Simulation summary

According to r2SCAN+rVV10, ZrO2 in the tetragonal P42/nmc phase with 6.25% calcium and 12.5% niobium substitution on the cation sublattice (relaxed lattice parameters and positions (zero stress), one Zr26Nb4Ca2O64 SQS, no configurational averaging) (remark: the cell is held, and may deform if free) has an effective polar phonon wavenumber of 180 cm-1.
According to r2SCAN+rVV10, tetragonal (P42/nmc) Hf0.5Zr0.5O2 with Y on 12.5% of the cation sites and F on 6.25% of the anion sites (stress-free, one quasi-random Hf14Zr14Y4O60F4 cell) (remark: the tetragonal cell is distorted, and is tetragonal only on average; the cell is held, and may deform if free) has an effective polar phonon wavenumber of 200 cm-1.